Computed values

- SrCa₃Zn₂(101) surface in P4/mmm, 14.3 Å film: HSE06 (remark: doubtful: it includes the strain energy of another functional's geometry) specific surface energy 0.66 J m⁻²
- Ti₂Co₂In(101) surface in P4/mbm, 10.7 Å film: r2SCAN+rVV10 (remark: doubtful: it includes the strain energy of another functional's geometry) specific surface energy 2.24 J m⁻²
- CdSn₄Te₅ in I4/mmm: r2SCAN+SOC DOS near EF (about ±0.4 eV) 0.124 states/eV per atom
- SrMg₃Hf₂Zr₂Sb₈ in C2/m: PET-OMat-S (machine-learned potential) mean atomic volume 27.0 Å³ per atom